Calculated properties

1. tetragonal TeMoO$_6$ in P4/mbm: DFT (LDA) frequency of the lowest Γ-point optical mode (negative values denote imaginary frequencies) -319.0 cm^-1
2. orthorhombic ZnHgSTe in Pmm2: DFT (LDA) frequency of the lowest Γ-point optical mode (negative values denote imaginary frequencies) 30.60 cm^-1